Formula; Symmetry; Case; Method; Remark; Result
KSrBr3; Cmcm; -; SevenNet-l3i5 (machine-learned potential); -; incompressibility 15 GPa
AlCu3Ti2(100); No. 65; film thickness 6.2 Å; PBEsol; -; work function Φ 4.27 eV
Bi2Ag2O2SSe; No. 99; tin on the bismuth site (Sn_{Bi}) (site 2 of 2), substitution level 1/8; vdW-DF2; doubtful: it includes the strain energy of another functional's geometry; substitutional energy 0.31 eV
ZnAg4La; No. 216; gold on the silver site (Au_{Ag}), substitution level 1/16; BEEF-vdW; -; electronic density of states near the Fermi level (within about 0.4 eV) 0.474 states/eV per atom
In4Rh2Sc3; No. 174; gallium on the indium site (Ga_{In}) (12-fold site), substitution level 1/12; HSE06; -; substitutional energy -0.29 eV
LaAg5Zn7; C2; neutral Ag vacancy (site 1 of 3), 26-atom cell, from the pure elements; PET-OMat-S (machine-learned potential); -; formation energy E_f 0.43 eV
Ga3PSb2; No. 146; germanium on the gallium site (Ge_{Ga}) (site 3 of 4), substitution level 1/24; N12; doubtful: it includes the strain energy of another functional's geometry; substitutional energy 0.93 eV
HfV2P; Cmcm; (100) surface, 8.3 Å film; r²SCAN+SOC; -; work function Φ 3.55 eV
TiZrBa2O6; No. 99; iron on the titanium site (Fe_{Ti}), substitution level 1/4; r²SCAN+rVV10; -; "net spin magnetization integrated over the cell 4 μ_B; maximum atom-resolved spin moment 3.213 μ_B"
Pt2B(010); No. 58; film thickness 5.6 Å; PBEsol; -; work function Φ 5.17 eV
hexagonal barium bromide(10-10); -; film thickness 7.3 Å; PBEsol; -; surface energy 0.25 J m-2
Zn4Cu2Mg; No. 166; -; PBEsol; -; lowest optical phonon frequency at Γ (imaginary shown as negative) 61.32 cm^-1
PtRaBr3Cl3; No. 8; -; mBEEF; -; V/N 31.9 Å³ per atom
BeCN2; I-42d; (110) surface, 10.9 Å film; r²SCAN+D4; -; calculated band gap 4.87 eV
IrPdSi2; Pmc21; (110) surface, 9.0 Å film; BEEF-vdW; -; work function Φ 4.78 eV
Sn6Fe4Mg; No. 121; -; PBEsol; -; net magnetization 0.18 μ_B/atom
Al4W; No. 8; gallium on the aluminum site (Ga_{Al}) (site 4 of 7), substitution level 1/24; BEEF-vdW; -; electronic density of states near the Fermi level (within about 0.4 eV) 0.336 states/eV per atom
NiFeSr2O6; No. 225; -; r2SCAN; -; "electronic density of states near the Fermi level (within about 0.4 eV) 0.475 states/eV per atom; maximum atom-resolved spin moment 2.900 μ_B"
Zn3Cd4Te7; No. 44; neutral copper in an interstitial position (Cu_{i}), cell size N_atoms = 28; HSE06; -; calculated gap between the highest occupied and lowest unoccupied levels 0.000 eV
K4ThO4; C2/m; neutral K vacancy (5-fold site), 27-atom cell, from the pure elements; MACE-MPA-0 (machine-learned potential); -; formation energy E_f 2.25 eV
Ga4PAs2Sb; No. 38; neutral phosphorus vacancy defect (v_{P}), cell size N_atoms = 32; r²SCAN-L; -; calculated gap between the highest occupied and lowest unoccupied levels 0.000 eV
AlWNb2C2; No. 186; -; HSE06; -; electronic density of states near the Fermi level (within about 0.4 eV) 0.329 states/eV per atom
CaO3(010); No. 41; film thickness 9.1 Å; r2SCAN; -; ionization energy 5.31 eV
Au2PdCr; No. 123; neutral antisite palladium on the chromium sublattice (Pd_{Cr}), 32-atom cell, chemical potentials of the pure elements; r²SCAN+rVV10; doubtful: it includes the strain energy of another functional's geometry; formation energy E_f 0.21 eV